DFT results

Crystal & Symmetry & Theory & Electrons per atom (filled shells, Y 4d) & Band centre from the Fermi level (filled shells, Y 4d) [eV] & Electrons per atom (filled shells, In 5s) & Band centre from the Fermi level (filled shells, In 5s) [eV] & Electrons per atom (filled shells, In 5p) & Band centre from the Fermi level (filled shells, In 5p) [eV] \\
\hline
orthorhombic Y₅In₂Ga & Pbam, No. 55 & r2SCAN meta-GGA & 2.0 & -1.44 & 1.2 & -5.57 & 2.5 & -1.54 \\